Calculated properties

HSE predicts that the (010) face of double perovskite La2MgO6Rh (8.4 Å slab) (remark: doubtful: this k-mesh is coarse for a metal) has a VBM depth below vacuum of 6.2 eV.

r2SCAN+SOC gives the (10-10) face of potassium hexachloroniobate(IV) in P-3m1 (11.9 Å slab) a D(E) averaged from about 0.2 eV below to about 0.2 eV above E_F of 1.133 states/eV per atom.

GGA-PBEsol predicts that the Fe-Mo-Co compound FeMo5Co in Amm2 has a ΔE_f of 0.2 eV per atom.

GGA-PBEsol gives the potassium lithium scandium chloride K2LiScCl6 in I4/m a calculated electronic band gap of 3.9 eV.